Relaxed structures from a DFT study of F at the coincidence interface of Ru(0001) with N-terminated TiN(111)

They can include metastable forms and reference structures, such as a clean host or a free molecule. Learned potentials proposed many of the starting structures, and made any amorphous part.

A periodic cell (FN52Ru95Ti39), relaxed in r2SCAN with the first 42 atoms held:
187
Lattice="10.8172 0 0 -5.4086 9.368 0 0 0 21.232" pbc="T T T"
Ti 9.142 0.447 17.533
Ti 2.053 4.12 17.533
Ti -0.006 6.266 17.526
Ti 2.904 6.96 17.526
Ti -2.039 8.423 17.533
Ti 0.849 9.133 17.526
Ti 4.146 1.973 17.613
Ti 7.047 2.635 17.568
Ti -0.863 3.334 17.613
Ti 4.995 4.84 17.568
Ti -2.886 5.515 17.568
Ti 5.872 7.684 17.613
Ti 1.249 1.207 17.658
N 6.658 4.33 18.434
N 5.812 1.442 18.498
N 8.687 2.13 18.496
N 3.737 3.673 18.496
N -1.236 5.042 18.498
N 4.58 6.506 18.498
N -3.269 7.188 18.496
N 1.652 5.78 18.646
N -0.401 7.94 18.646
N 2.496 8.638 18.646
N 2.963 0.699 18.653
N 0.832 2.946 18.653
N 5.36 9.345 18.653
Ru 1.287 4.35 20.306
Ru -1.457 8.971 20.306
Ru 3.917 9.037 20.306
Ru 2.669 1.918 20.371
Ru 5.381 1.933 20.412
Ru 8.085 2.048 20.424
Ru -0.076 2.082 20.371
Ru 3.967 4.235 20.424
Ru 6.658 4.33 20.426
Ru -1.445 4.423 20.412
Ru 2.571 6.641 20.393
Ru 5.22 6.634 20.412
Ru -2.897 6.708 20.424
Ru -0.116 6.714 20.393
Ru -4.254 8.991 20.371
Ru 1.291 9.004 20.393
Ru 2.611 0.435 1.21
Ru 5.311 0.432 1.222
Ru 8.03 0.446 1.212
Ru -0.09 0.456 1.21
Ru -1.421 2.793 1.246
Ru 1.272 2.784 1.211
Ru 3.966 2.77 1.244
Ru 6.678 2.792 1.25
Ru -0.072 5.123 1.224
Ru 2.616 5.123 1.217
Ru -4.158 7.479 1.245
Ru -1.445 7.472 1.213
Ru 1.266 7.469 1.212
Ru 3.964 7.487 1.226
Ru -2.799 5.129 1.251
Ru 5.325 5.123 1.255
Ru -0.069 6.707 3.345
Ru -1.423 9.044 3.34
Ru 1.286 9.051 3.341
Ru -0.066 2.03 3.368
Ru 2.635 2.02 3.362
Ru 5.347 2.019 3.357
Ru 8.047 2.029 3.359
Ru -1.42 4.377 3.366
Ru 1.286 4.37 3.364
Ru 3.99 4.364 3.362
Ru 6.695 4.368 3.378
Ru -2.778 6.703 3.363
Ru 2.637 6.707 3.352
Ru 5.332 6.704 3.366
Ru -4.133 9.05 3.362
Ru 3.985 9.057 3.355
Ru -0.038 0.481 5.518
Ru 2.666 0.49 5.494
Ru 5.366 0.497 5.51
Ru 8.067 0.492 5.518
Ru -1.402 2.829 5.509
Ru 1.304 2.829 5.511
Ru 4.007 2.835 5.495
Ru 6.711 2.838 5.502
Ru -2.736 5.167 5.54
Ru -0.047 5.173 5.536
Ru 2.657 5.174 5.525
Ru 5.377 5.176 5.525
Ru -4.092 7.513 5.507
Ru -1.389 7.52 5.505
Ru 1.313 7.52 5.511
Ru 4.017 7.522 5.531
Ru -0.034 2.048 7.604
Ru 2.688 2.066 7.598
Ru 5.388 2.093 7.65
Ru 8.057 2.086 7.61
Ru 4.05 4.42 7.634
Ru -2.713 6.727 7.636
Ru 5.388 6.744 7.648
Ru -0.008 6.766 7.641
Ru 2.683 6.768 7.642
Ru -4.064 9.091 7.601
Ru -1.378 9.1 7.603
Ru 1.337 9.108 7.645
Ru -1.399 4.405 7.7
Ru 1.321 4.424 7.66
Ru 6.756 4.402 7.71
Ru 4.022 9.121 7.655
F -0.915 2.993 9.412
Ru 0.038 0.388 9.687
Ru 2.714 0.547 9.658
Ru 5.391 0.588 9.68
Ru 1.318 2.825 9.665
Ru 3.954 2.933 9.678
Ru 2.674 5.237 9.686
Ru -3.966 7.548 9.665
Ru 4.069 7.512 9.705
Ru -1.272 7.601 9.687
Ru 1.386 7.614 9.701
Ru 8.097 0.533 9.784
Ru 6.681 2.847 9.834
Ru -2.659 5.278 9.836
Ru 0.103 5.334 9.828
Ru 5.384 5.276 9.793
N 6.607 4.312 11.308
N -1.283 4.987 11.39
N 1.583 5.702 11.438
N 5.782 1.381 11.521
N 8.639 2.016 11.477
N 4.506 6.434 11.476
N -0.462 7.882 11.548
N 2.444 8.557 11.451
N 2.865 0.667 11.646
N 0.806 2.842 11.598
N 3.7 3.545 11.598
N -3.424 7.197 11.587
N 5.345 9.337 11.621
Ti 8.294 3.74 12.409
Ti 4.53 0.17 12.532
Ti 7.46 0.873 12.547
Ti -0.499 1.666 12.477
Ti 2.448 2.357 12.512
Ti 5.365 3.029 12.516
Ti 3.253 5.224 12.55
Ti 6.16 5.956 12.528
Ti -1.743 6.691 12.486
Ti -3.82 8.861 12.521
Ti 0.354 4.517 12.555
Ti 1.199 7.401 12.573
Ti 4.105 8.104 12.563
N 9.115 0.437 13.843
N 7.038 2.615 13.796
N -0.891 3.322 13.806
N 2.029 4.05 13.85
N 4.962 4.777 13.817
N -2.948 5.475 13.791
N -0.045 6.203 13.816
N 2.873 6.924 13.824
N 0.791 9.094 13.838
N 1.21 1.173 13.892
N 4.132 1.901 13.859
N 5.793 7.649 13.851
N -2.11 8.377 13.861
Ti 5.796 1.398 15.041
Ti 8.702 2.136 15.022
Ti 3.718 3.598 15.045
Ti 6.635 4.303 15.003
Ti -1.272 5.02 15.017
Ti 1.638 5.757 15.042
Ti 4.531 6.477 15.041
Ti -3.352 7.186 15.038
Ti -0.426 7.873 15.036
Ti 2.45 8.605 15.038
Ti 2.892 0.711 15.076
Ti 0.793 2.858 15.068
Ti 5.376 9.345 15.071
N 7.477 0.941 16.236
N 5.387 3.103 16.211
N 8.302 3.824 16.206
N 0.392 4.551 16.249
N 3.302 5.272 16.244
N 6.224 5.994 16.21
N -1.683 6.713 16.234
N 4.562 0.224 16.252
N -0.424 1.669 16.282
N 2.469 2.379 16.285
N 1.229 7.433 16.263
N 4.141 8.156 16.258
N -3.765 8.886 16.282

A periodic cell (FN52Ru95Ti39), relaxed in r2SCAN with the first 42 atoms held:
187
Lattice="10.8172 0 0 -5.4086 9.368 0 0 0 21.232" pbc="T T T"
Ti 9.142 0.447 17.533
Ti 2.053 4.12 17.533
Ti -0.006 6.266 17.526
Ti 2.904 6.96 17.526
Ti -2.039 8.423 17.533
Ti 0.849 9.133 17.526
Ti 4.146 1.973 17.613
Ti 7.047 2.635 17.568
Ti -0.863 3.334 17.613
Ti 4.995 4.84 17.568
Ti -2.886 5.515 17.568
Ti 5.872 7.684 17.613
Ti 1.249 1.207 17.658
N 6.658 4.33 18.434
N 5.812 1.442 18.498
N 8.687 2.13 18.496
N 3.737 3.673 18.496
N -1.236 5.042 18.498
N 4.58 6.506 18.498
N -3.269 7.188 18.496
N 1.652 5.78 18.646
N -0.401 7.94 18.646
N 2.496 8.638 18.646
N 2.963 0.699 18.653
N 0.832 2.946 18.653
N 5.36 9.345 18.653
Ru 1.287 4.35 20.306
Ru -1.457 8.971 20.306
Ru 3.917 9.037 20.306
Ru 2.669 1.918 20.371
Ru 5.381 1.933 20.412
Ru 8.085 2.048 20.424
Ru -0.076 2.082 20.371
Ru 3.967 4.235 20.424
Ru 6.658 4.33 20.426
Ru -1.445 4.423 20.412
Ru 2.571 6.641 20.393
Ru 5.22 6.634 20.412
Ru -2.897 6.708 20.424
Ru -0.116 6.714 20.393
Ru -4.254 8.991 20.371
Ru 1.291 9.004 20.393
Ru 2.593 0.436 1.208
Ru 5.296 0.433 1.224
Ru 8.015 0.449 1.21
Ru -0.105 0.454 1.222
Ru -1.441 2.793 1.239
Ru 1.26 2.784 1.206
Ru 3.948 2.769 1.242
Ru -2.816 5.13 1.248
Ru -0.088 5.125 1.22
Ru 2.603 5.123 1.214
Ru -4.176 7.481 1.238
Ru -1.46 7.473 1.209
Ru 1.249 7.47 1.207
Ru 3.95 7.487 1.221
Ru 6.664 2.792 1.252
Ru 5.307 5.125 1.253
Ru 1.258 4.369 3.339
Ru -0.104 6.712 3.333
Ru 2.603 6.709 3.341
Ru -1.458 9.044 3.338
Ru 1.253 9.052 3.341
Ru 3.947 9.056 3.345
Ru -0.101 2.03 3.36
Ru 2.603 2.018 3.374
Ru 5.313 2.021 3.361
Ru 8.014 2.028 3.369
Ru -1.456 4.379 3.353
Ru 3.958 4.364 3.36
Ru 6.657 4.368 3.365
Ru -2.814 6.708 3.35
Ru 5.296 6.709 3.375
Ru -4.167 9.05 3.36
Ru -0.107 0.481 5.509
Ru 2.601 0.486 5.495
Ru 5.305 0.494 5.508
Ru 8.01 0.484 5.518
Ru -1.457 2.829 5.504
Ru 1.244 2.835 5.492
Ru 3.942 2.837 5.5
Ru 6.649 2.839 5.509
Ru -2.814 5.17 5.493
Ru -0.101 5.174 5.498
Ru 2.603 5.182 5.507
Ru 5.308 5.187 5.519
Ru -4.158 7.52 5.519
Ru -1.449 7.513 5.502
Ru 1.254 7.517 5.512
Ru 3.954 7.524 5.536
Ru -0.14 2.052 7.579
Ru 2.584 2.058 7.612
Ru 5.295 2.082 7.625
Ru 7.992 2.076 7.645
Ru -1.464 4.418 7.615
Ru 1.26 4.426 7.589
Ru 3.967 4.43 7.633
Ru -2.801 6.725 7.626
Ru -0.092 6.747 7.63
Ru -4.178 9.079 7.598
Ru -1.449 9.084 7.587
Ru 3.966 9.124 7.641
Ru 6.648 4.414 7.665
Ru 2.603 6.771 7.663
Ru 5.301 6.769 7.694
Ru 1.242 9.092 7.652
Ru 1.187 2.914 9.637
Ru 2.693 0.497 9.655
Ru 7.978 0.511 9.737
Ru 5.288 0.583 9.665
Ru -1.526 2.818 9.705
Ru 3.892 2.949 9.674
Ru -2.743 5.152 9.729
Ru -0.14 5.15 9.684
Ru 2.529 5.225 9.679
Ru -4.008 7.494 9.715
Ru -1.38 7.569 9.676
Ru 1.245 7.56 9.727
F 0.571 0.918 9.751
Ru 6.553 2.859 9.758
Ru 5.269 5.287 9.803
Ru 3.938 7.575 9.796
N 6.637 4.305 11.34
N 2.521 8.549 11.395
N 5.862 1.364 11.489
N 8.791 2.031 11.487
N -1.229 5.036 11.474
N 1.669 5.743 11.506
N 4.555 6.449 11.478
N -0.387 7.878 11.491
N 2.893 0.636 11.64
N 0.839 2.852 11.617
N 3.745 3.521 11.604
N -3.36 7.198 11.601
N 5.379 9.258 11.728
Ti 8.361 3.791 12.442
Ti 4.584 0.178 12.522
Ti -0.387 1.595 12.524
Ti 2.502 2.33 12.49
Ti 5.438 3.023 12.487
Ti 0.441 4.541 12.528
Ti 3.32 5.215 12.522
Ti 6.22 5.949 12.507
Ti -1.677 6.702 12.509
Ti 7.531 0.894 12.553
Ti 1.245 7.402 12.576
Ti 4.158 8.114 12.588
Ti -3.804 8.836 12.565
N 4.171 1.894 13.848
N 7.078 2.612 13.79
N -0.846 3.324 13.826
N 5.002 4.772 13.819
N -2.909 5.476 13.802
N 0 6.209 13.825
N 2.915 6.923 13.846
N 0.836 9.096 13.824
N 9.149 0.44 13.863
N 1.254 1.174 13.904
N 2.073 4.055 13.855
N 5.829 7.626 13.883
N -2.066 8.375 13.866
Ti 5.826 1.391 15.031
Ti 8.73 2.132 15.032
Ti 3.748 3.587 15.037
Ti 6.666 4.287 14.996
Ti -1.233 5.022 15.022
Ti 1.666 5.76 15.047
Ti -3.312 7.176 15.049
Ti -0.39 7.888 15.036
Ti 2.475 8.613 15.05
Ti 2.921 0.704 15.078
Ti 0.822 2.861 15.07
Ti 4.564 6.471 15.054
Ti 5.401 9.338 15.096
N 7.495 0.943 16.24
N 5.408 3.102 16.209
N 8.328 3.824 16.207
N 3.324 5.265 16.241
N 6.247 5.985 16.211
N -1.66 6.714 16.236
N 4.582 0.226 16.255
N -0.402 1.671 16.289
N 2.491 2.38 16.284
N 0.413 4.551 16.253
N 1.249 7.432 16.266
N 4.159 8.15 16.266
N -3.745 8.882 16.288

A periodic cell (FN52Ru95Ti39), relaxed in r2SCAN with the first 42 atoms held:
187
Lattice="10.8172 0 0 -5.4086 9.368 0 0 0 21.232" pbc="T T T"
Ti 9.142 0.447 17.533
Ti 2.053 4.12 17.533
Ti -0.006 6.266 17.526
Ti 2.904 6.96 17.526
Ti -2.039 8.423 17.533
Ti 0.849 9.133 17.526
Ti 4.146 1.973 17.613
Ti 7.047 2.635 17.568
Ti -0.863 3.334 17.613
Ti 4.995 4.84 17.568
Ti -2.886 5.515 17.568
Ti 5.872 7.684 17.613
Ti 1.249 1.207 17.658
N 6.658 4.33 18.434
N 5.812 1.442 18.498
N 8.687 2.13 18.496
N 3.737 3.673 18.496
N -1.236 5.042 18.498
N 4.58 6.506 18.498
N -3.269 7.188 18.496
N 1.652 5.78 18.646
N -0.401 7.94 18.646
N 2.496 8.638 18.646
N 2.963 0.699 18.653
N 0.832 2.946 18.653
N 5.36 9.345 18.653
Ru 1.287 4.35 20.306
Ru -1.457 8.971 20.306
Ru 3.917 9.037 20.306
Ru 2.669 1.918 20.371
Ru 5.381 1.933 20.412
Ru 8.085 2.048 20.424
Ru -0.076 2.082 20.371
Ru 3.967 4.235 20.424
Ru 6.658 4.33 20.426
Ru -1.445 4.423 20.412
Ru 2.571 6.641 20.393
Ru 5.22 6.634 20.412
Ru -2.897 6.708 20.424
Ru -0.116 6.714 20.393
Ru -4.254 8.991 20.371
Ru 1.291 9.004 20.393
Ru -0.109 0.436 1.209
Ru 2.595 0.419 1.21
Ru 5.293 0.416 1.221
Ru 8.014 0.431 1.21
Ru -1.443 2.777 1.246
Ru 1.258 2.769 1.209
Ru 3.952 2.754 1.246
Ru -0.088 5.107 1.221
Ru 2.602 5.105 1.21
Ru -4.174 7.461 1.246
Ru -1.462 7.456 1.21
Ru 1.248 7.453 1.21
Ru 3.948 7.469 1.222
Ru 6.661 2.777 1.253
Ru -2.816 5.111 1.252
Ru 5.309 5.104 1.252
Ru 1.254 4.33 3.34
Ru -0.108 6.673 3.345
Ru 2.601 6.668 3.344
Ru -1.458 9.008 3.34
Ru 1.251 9.016 3.345
Ru 3.949 9.018 3.34
Ru -0.102 1.993 3.354
Ru 2.604 1.983 3.354
Ru 5.314 1.984 3.362
Ru 8.008 1.995 3.358
Ru -1.458 4.34 3.362
Ru 3.959 4.327 3.359
Ru 6.657 4.33 3.383
Ru -2.814 6.668 3.358
Ru 5.297 6.665 3.361
Ru -4.167 9.012 3.353
Ru -0.103 0.424 5.488
Ru 2.601 0.432 5.487
Ru 5.297 0.425 5.514
Ru 8.006 0.42 5.502
Ru -1.463 2.77 5.511
Ru 1.242 2.77 5.488
Ru 3.953 2.774 5.51
Ru 6.646 2.8 5.51
Ru -2.831 5.089 5.511
Ru -0.099 5.108 5.514
Ru 2.594 5.118 5.501
Ru 5.335 5.105 5.509
Ru -4.16 7.45 5.511
Ru -1.449 7.455 5.502
Ru 1.247 7.454 5.501
Ru 3.953 7.461 5.514
Ru -0.103 1.979 7.6
Ru 2.59 1.991 7.6
Ru 5.299 1.98 7.645
Ru 7.981 1.993 7.607
Ru -1.448 4.331 7.645
Ru 1.263 4.328 7.619
Ru 3.97 4.351 7.606
Ru -2.801 6.647 7.607
Ru -0.089 6.669 7.637
Ru 2.594 6.689 7.638
Ru 5.297 6.68 7.647
Ru -4.154 9.021 7.601
Ru -1.467 9.002 7.619
Ru 1.236 9.001 7.637
Ru 3.946 9.029 7.62
F 6.655 4.332 8.633
Ru -0.069 0.383 9.66
Ru 5.268 0.42 9.684
Ru 7.981 0.385 9.673
Ru 2.62 0.479 9.66
Ru -1.519 2.663 9.657
Ru 1.192 2.763 9.66
Ru 3.889 2.877 9.656
Ru -0.083 5.083 9.683
Ru 2.573 5.156 9.672
Ru -4.04 7.452 9.657
Ru -1.408 7.451 9.671
Ru 1.244 7.454 9.732
Ru 3.961 7.49 9.688
Ru 6.521 2.636 9.979
Ru -2.626 5.063 9.983
Ru 5.253 5.295 9.987
N 6.658 4.33 11.3
N 5.851 1.42 11.473
N -1.235 5.087 11.474
N 1.65 5.786 11.463
N 4.542 6.488 11.476
N -0.394 7.942 11.46
N 2.495 8.631 11.46
N 10.782 0.022 11.628
N 2.919 0.69 11.627
N 8.792 2.185 11.576
N 0.864 2.914 11.628
N 3.733 3.555 11.577
N -3.368 7.253 11.576
Ti 7.545 0.957 12.506
Ti -0.388 1.716 12.508
Ti 2.508 2.373 12.51
Ti 3.296 5.25 12.505
Ti -1.68 6.785 12.506
Ti -3.779 8.905 12.509
Ti 4.607 0.235 12.552
Ti 5.404 3.107 12.552
Ti 8.345 3.856 12.553
Ti 0.415 4.603 12.552
Ti 6.229 6.031 12.553
Ti 1.25 7.454 12.58
Ti 4.137 8.155 12.553
N 4.17 1.936 13.847
N 7.076 2.656 13.813
N -0.841 3.374 13.848
N 4.999 4.807 13.813
N -2.917 5.53 13.813
N -0.009 6.258 13.821
N 2.914 6.961 13.822
N 5.828 7.683 13.848
N 0.844 9.141 13.821
N 9.154 0.474 13.851
N 1.249 1.208 13.898
N 2.07 4.098 13.851
N -2.067 8.421 13.851
Ti 5.833 1.428 15.036
Ti 8.731 2.163 15.036
Ti 3.744 3.62 15.036
Ti 6.658 4.33 15.027
Ti -1.234 5.067 15.036
Ti 1.672 5.798 15.042
Ti 4.557 6.497 15.037
Ti -3.318 7.209 15.036
Ti -0.395 7.914 15.042
Ti 2.471 8.647 15.043
Ti 2.925 0.735 15.073
Ti 0.82 2.896 15.073
Ti 5.411 9.362 15.073
N 7.497 0.96 16.242
N 5.406 3.127 16.215
N 8.326 3.848 16.215
N 3.32 5.289 16.242
N 6.242 6.016 16.215
N -1.66 6.743 16.242
N 4.582 0.248 16.254
N -0.402 1.685 16.286
N 2.488 2.399 16.285
N 0.415 4.574 16.253
N 1.249 7.453 16.264
N 4.16 8.17 16.254
N -3.747 8.907 16.286

A periodic cell (FN52Ru96Ti39), relaxed in r2SCAN with the first 42 atoms held:
188
Lattice="10.8172 0 0 -5.4086 9.368 0 0 0 21.232" pbc="T T T"
Ti 9.142 0.447 17.533
Ti 2.053 4.12 17.533
Ti -0.006 6.266 17.526
Ti 2.904 6.96 17.526
Ti -2.039 8.423 17.533
Ti 0.849 9.133 17.526
Ti 4.146 1.973 17.613
Ti 7.047 2.635 17.568
Ti -0.863 3.334 17.613
Ti 4.995 4.84 17.568
Ti -2.886 5.515 17.568
Ti 5.872 7.684 17.613
Ti 1.249 1.207 17.658
N 6.658 4.33 18.434
N 5.812 1.442 18.498
N 8.687 2.13 18.496
N 3.737 3.673 18.496
N -1.236 5.042 18.498
N 4.58 6.506 18.498
N -3.269 7.188 18.496
N 1.652 5.78 18.646
N -0.401 7.94 18.646
N 2.496 8.638 18.646
N 2.963 0.699 18.653
N 0.832 2.946 18.653
N 5.36 9.345 18.653
Ru 1.287 4.35 20.306
Ru -1.457 8.971 20.306
Ru 3.917 9.037 20.306
Ru 2.669 1.918 20.371
Ru 5.381 1.933 20.412
Ru 8.085 2.048 20.424
Ru -0.076 2.082 20.371
Ru 3.967 4.235 20.424
Ru 6.658 4.33 20.426
Ru -1.445 4.423 20.412
Ru 2.571 6.641 20.393
Ru 5.22 6.634 20.412
Ru -2.897 6.708 20.424
Ru -0.116 6.714 20.393
Ru -4.254 8.991 20.371
Ru 1.291 9.004 20.393
Ru -0.103 0.439 1.205
Ru 2.599 0.42 1.201
Ru 5.3 0.418 1.218
Ru 8.017 0.434 1.209
Ru -1.436 2.779 1.233
Ru 1.264 2.769 1.201
Ru 3.956 2.754 1.231
Ru 6.668 2.775 1.244
Ru -2.81 5.114 1.246
Ru -0.082 5.109 1.214
Ru 2.606 5.108 1.208
Ru 5.311 5.106 1.244
Ru -4.171 7.465 1.231
Ru -1.456 7.457 1.205
Ru 1.253 7.455 1.205
Ru 3.952 7.47 1.218
Ru -0.088 1.996 3.343
Ru 2.616 1.987 3.341
Ru 5.325 1.987 3.346
Ru -1.443 4.343 3.348
Ru 1.267 4.334 3.332
Ru 3.966 4.328 3.348
Ru -2.804 6.675 3.342
Ru -0.094 6.677 3.336
Ru 2.611 6.67 3.33
Ru -4.157 9.018 3.34
Ru -1.447 9.011 3.327
Ru 1.26 9.019 3.333
Ru 3.955 9.021 3.329
Ru 8.021 1.999 3.359
Ru 6.667 4.331 3.354
Ru 5.307 6.671 3.354
Ru -0.095 0.422 5.47
Ru 2.621 0.44 5.462
Ru 5.316 0.436 5.503
Ru 8.02 0.427 5.497
Ru -1.436 2.762 5.489
Ru 1.264 2.772 5.477
Ru 3.966 2.776 5.482
Ru 6.662 2.771 5.501
Ru -2.788 5.112 5.485
Ru -0.077 5.111 5.503
Ru 2.615 5.12 5.503
Ru 5.325 5.117 5.501
Ru -4.139 7.462 5.473
Ru -1.434 7.462 5.486
Ru 1.263 7.459 5.499
Ru 3.969 7.459 5.501
Ru -0.065 1.969 7.568
Ru 2.62 1.999 7.587
Ru 8.005 1.989 7.624
Ru -1.395 4.335 7.576
Ru 1.276 4.33 7.608
Ru 3.997 4.355 7.624
Ru 6.651 4.352 7.582
Ru -2.783 6.659 7.571
Ru -0.076 6.663 7.63
Ru 2.62 6.693 7.63
Ru 5.338 6.672 7.628
Ru -4.144 9.047 7.559
Ru -1.451 9.022 7.592
Ru 1.252 9.017 7.631
Ru 3.966 9.025 7.601
Ru 5.323 1.998 7.65
F 8.169 4.289 9.359
Ru -0.078 0.392 9.647
Ru 2.63 0.472 9.643
Ru 1.209 2.757 9.645
Ru -1.333 7.503 9.638
Ru -4.085 7.571 9.593
Ru 8.005 0.35 9.678
Ru 5.269 0.452 9.684
Ru -1.398 2.563 9.686
Ru 3.902 2.876 9.671
Ru -0.008 5.125 9.72
Ru 2.575 5.154 9.663
Ru 4.027 7.44 9.684
Ru 1.262 7.457 9.703
Ru 5.301 5.196 9.782
Ru 6.514 2.612 9.895
Ru -2.917 5.679 10.738
N 6.555 4.233 11.341
N 5.829 1.416 11.493
N -1.18 5.014 11.486
N 1.64 5.783 11.453
N 4.552 6.468 11.485
N -0.418 7.929 11.491
N 2.479 8.631 11.462
N 10.781 0.022 11.634
N 2.895 0.672 11.632
N 8.764 2.202 11.57
N 0.85 2.9 11.622
N 3.719 3.565 11.59
N -3.438 7.296 11.605
Ti 7.521 0.956 12.522
Ti -0.408 1.71 12.515
Ti 2.495 2.368 12.495
Ti 5.409 3.102 12.548
Ti 3.278 5.249 12.533
Ti 4.125 8.164 12.544
Ti 4.581 0.228 12.552
Ti 8.335 3.845 12.598
Ti 0.396 4.595 12.557
Ti 6.145 6.002 12.579
Ti -1.644 6.779 12.579
Ti 1.25 7.458 12.578
Ti -3.792 8.887 12.569
N 7.065 2.642 13.828
N 4.973 4.799 13.84
N -0.008 6.258 13.84
N 2.902 6.964 13.824
N 0.829 9.137 13.826
N 9.145 0.475 13.854
N 1.24 1.2 13.899
N 4.152 1.925 13.86
N -0.843 3.366 13.865
N 2.06 4.088 13.861
N -2.924 5.53 13.87
N 5.798 7.678 13.874
N -2.072 8.42 13.877
Ti 5.824 1.421 15.038
Ti 8.723 2.154 15.048
Ti 3.734 3.609 15.049
Ti 6.647 4.328 15.04
Ti 1.665 5.792 15.045
Ti 2.465 8.643 15.037
Ti 10.798 0.001 15.09
Ti 2.908 0.734 15.09
Ti 0.821 2.894 15.075
Ti -1.239 5.056 15.062
Ti 4.534 6.508 15.052
Ti -3.33 7.2 15.064
Ti -0.404 7.923 15.052
N 7.491 0.959 16.245
N 5.398 3.121 16.224
N 8.321 3.845 16.225
N 3.311 5.285 16.244
N 6.232 6.013 16.227
N 4.577 0.245 16.259
N -0.408 1.685 16.29
N 2.483 2.395 16.291
N 0.413 4.573 16.261
N -1.666 6.739 16.251
N 1.246 7.452 16.265
N 4.151 8.17 16.261
N -3.757 8.904 16.293
